Computed values

1. CuNiS4, Cl_S defect (site 2 of 2) in a sheet, 1 in every 24 substituted: HSE12 work function Φ 5.50 eV
2. ordered NiGa0.8Al0.2(110) surface (space group P4/mmm, no. 123), 6.1 Å slab: PBEsol work function Φ 4.81 eV
3. Pt2Pd (space group I4/mmm), (110) surface, 7.8 Å film: LDA work function Φ 5.82 eV
4. B3N2As (space group I-4m2), (100) surface, 8.5 Å film: PBEsol (remark: doubtful) work function Φ 3.97 eV
5. ZrY2P3(100) surface (space group I4/mmm, no. 139), 3.9 Å slab: HSE06 work function Φ 3.21 eV
6. ZrScGe(001) surface (space group P4/nmm, no. 129), 22.5 Å slab: GAM work function Φ 3.14 eV
7. AlAg2Pd2(110) surface (space group I4/mmm, no. 139), 8.2 Å slab: HSE06 work function Φ 4.42 eV
8. InLa2(010) surface (space group Pnma, no. 62), 11.1 Å slab: HSEsol work function Φ 3.16 eV
9. Y4TaN5 (space group I4), (110) surface, 5.3 Å film: r2SCAN work function Φ 2.53 eV
10. NiCo5Fe6, slab model of the (10-10) surface, ~10 Å thick ({211} of the parent cubic lattice): HSE12s (remark: doubtful) work function Φ 3.86 eV
11. VMoSe4 (space group Pm, no. 6), 2D form, 1 ML: TM work function Φ 5.45 eV
12. Pd5Mo(10-10) surface (space group P-62m, no. 189), 4.1 Å slab: PBEsol work function Φ 5.02 eV
13. Mn3Zr3Ge2Si, slab model of the (10-10) surface, approximately 11 Å thick, indexed in the ordered unit cell, with Ga on the outermost Ge sites: HSE06 (remark: doubtful) work function Φ 3.61 eV
14. RhLaBN(001) surface (space group P4/nmm, no. 129), 7.5 Å slab: MS0 work function Φ 1.74 eV
15. BiNiZr(110) surface (space group F-43m, no. 216), 11.0 Å slab: r2SCAN work function Φ 4.08 eV
16. Al4Zn4Ag3(100) surface (space group P-1, no. 2), 9.4 Å slab: HSE06 work function Φ 4.29 eV